| Formula | Space group | System | Method | Strain along the (110) plane normal [%] |
|---|---|---|---|---|
| MgZnTe2 | P-4m2 | +1.6% biaxial strain in the (110) plane | DFT-PBE | -1.960 |